formula; system; method; remark; result
amorphous InGaZnO4 (cooled at 270 K/ps); "O atom (neighbours Ga at 1.83 Å (which has 4 O), Ga at 1.86 Å (3 O), Zn at 1.97 Å (4 O); 3.02 Å from the defect) at an O vacancy (charge 0; the missing O was bonded to 1 In, 1 Ga and 1 Zn; nearest metals Zn at 1.3 Å, Ga at 2.0 Å, In at 2.4 Å, Ga at 3.2 Å and Ga at 3.5 Å), 1 eV broadening, energy scale calibrated to ZnO's measured peak"; r²SCAN with a full core hole; "not checked against measurements; a learned potential made the glass"; "cross section at the 1st of 2 maxima in the O K-edge NEXAFS spectrum 0.96 Mb; maximum cross-section σ_max of O K-edge absorption peak 2 of 2 1.13 Mb"
amorphous In-Zn-O with In:Zn = 1:3; O atom (neighbours Zn at 1.89 Å (which has 4 O), Zn at 1.93 Å (4 O), Zn at 1.95 Å (4 O), Zn at 1.96 Å (4 O)), quenched, defect-free, sample ID 4, 1 eV broadening applied, energy calibrant: measured ZnO peak; LAK with a full core hole on r²SCAN geometries; "not checked against measurements; a learned potential made the glass"; "cross section at the 1st of 3 maxima in the O K-edge NEXAFS spectrum 0.98 Mb; maximum cross-section σ_max of O K-edge absorption peak 2 of 3 0.90 Mb; absolute height of the 3rd of 3 oxygen K-edge absorption peaks 0.45 Mb"
non-crystalline In–Ga–Zn oxide with [In]:[Ga]:[Zn] = 1:2:1; O atom (neighbours Ga at 1.83 Å (which has 4 O), In at 2.10 Å (6 O), In at 2.14 Å (5 O)), quenched, defect-free, sample ID 4, 1 eV broadening applied, energy calibrant: measured ZnO peak; r²SCAN with a full core hole; "not checked against measurements; a learned potential made the glass"; "cross section at the 1st of 4 maxima in the O K-edge NEXAFS spectrum 1.03 Mb; maximum cross-section σ_max of O K-edge absorption peak 2 of 4 0.71 Mb; absolute height of the 3rd of 4 oxygen K-edge absorption peaks 0.43 Mb; photoabsorption cross-section σ at O K-edge peak 4 of 4 0.40 Mb"
amorphous-phase Ga2O3; O atom (neighbours Ga at 1.86 Å (which has 4 O), Ga at 1.90 Å (4 O), Ga at 1.94 Å (5 O)), quenched, defect-free, sample ID 4, 1 eV broadening applied, energy calibrant: measured ZnO peak; r²SCAN with a full core hole; "not checked against measurements; a learned potential made the glass"; "cross section at the 1st of 2 maxima in the O K-edge NEXAFS spectrum 1.72 Mb; maximum cross-section σ_max of O K-edge absorption peak 2 of 2 0.98 Mb"
amorphous In2O3; O atom (neighbours In at 2.10 Å (which has 5 O), In at 2.15 Å (6 O), In at 2.26 Å (6 O)), defect-free, quenched sample 2, 1 eV broadening, energy scale calibrated to ZnO's measured peak; r²SCAN with a full core hole; "not checked against measurements; a learned potential made the glass"; "cross section at the 1st of 3 maxima in the O K-edge NEXAFS spectrum 0.89 Mb; maximum cross-section σ_max of O K-edge absorption peak 2 of 3 0.78 Mb; absolute height of the 3rd of 3 oxygen K-edge absorption peaks 0.33 Mb"
amorphous In-Ga-Zn oxide (In:Ga:Zn = 2:2:1); O atom (neighbours Ga at 1.88 Å (which has 5 O), In at 2.09 Å (5 O), In at 2.23 Å (6 O)), defect-free, quenched sample 1, 1 eV broadening, energy scale calibrated to ZnO's measured peak; r²SCAN with a full core hole; "not checked against measurements; a learned potential made the glass"; "cross section at the 1st of 2 maxima in the O K-edge NEXAFS spectrum 0.91 Mb; maximum cross-section σ_max of O K-edge absorption peak 2 of 2 0.83 Mb"
non-crystalline In–Ga–Zn oxide with [In]:[Ga]:[Zn] = 1:3:6; "O atom (of a hydroxyl; neighbours Ga at 1.89 Å (which has 4 O), Zn at 2.00 Å (4 O); H at 0.969 Å; 0.97 Å from the defect) at interstitial H (charge +1; as a hydroxyl; nearest metals Ga at 2.4 Å, Zn at 2.4 Å, Ga at 2.6 Å, In at 2.9 Å and Ga at 3.1 Å), 1 eV broadening, energies calibrated against the measured ZnO peak"; r²SCAN with a full core hole; "not checked against measurements; a learned potential made the glass"; "cross section at the 1st of 2 maxima in the O K-edge NEXAFS spectrum 1.29 Mb; maximum cross-section σ_max of O K-edge absorption peak 2 of 2 1.16 Mb"
amorphous In-Ga-Zn oxide (In:Ga:Zn = 2:1:2); O atom (neighbours Ga at 1.85 Å (which has 4 O), Zn at 1.91 Å (4 O), Zn at 2.05 Å (5 O), Zn at 2.08 Å (5 O)), defect-free, quenched sample 3, 1 eV broadening, energy scale calibrated to ZnO's measured peak; r²SCAN with half a core hole; "not checked against measurements; a learned potential made the glass"; "cross section at the 1st of 2 maxima in the O K-edge NEXAFS spectrum 1.46 Mb; maximum cross-section σ_max of O K-edge absorption peak 2 of 2 0.67 Mb"
non-crystalline In–Ga–Zn oxide with [In]:[Ga]:[Zn] = 1:3:2; O atom (neighbours Ga at 1.88 Å (which has 4 O), Ga at 1.91 Å (4 O), Ga at 2.10 Å (5 O), Zn at 2.13 Å (5 O)), quenched, defect-free, sample ID 4, 1 eV broadening applied, energy calibrant: measured ZnO peak; r²SCAN with a full core hole; "not checked against measurements; a learned potential made the glass"; "cross section at the 1st of 2 maxima in the O K-edge NEXAFS spectrum 1.22 Mb; maximum cross-section σ_max of O K-edge absorption peak 2 of 2 1.13 Mb"
amorphous In-Zn oxide (In:Zn = 1:1); "O atom (of a hydroxyl; neighbours Zn at 2.06 Å (which has 4 O), In at 2.28 Å (6 O), In at 2.29 Å (6 O); H at 0.972 Å; 0.97 Å from the defect) at interstitial H (charge +1; as a hydroxyl; nearest metals Zn at 2.5 Å, In at 2.6 Å, In at 2.6 Å, Zn at 2.6 Å and Zn at 2.9 Å), 1 eV broadening, energy scale calibrated to ZnO's measured peak"; r²SCAN with a full core hole; "not checked against measurements; a learned potential made the glass; includes a lasting rearrangement of the glass"; "cross section at the 1st of 2 maxima in the O K-edge NEXAFS spectrum 1.45 Mb; maximum cross-section σ_max of O K-edge absorption peak 2 of 2 1.01 Mb"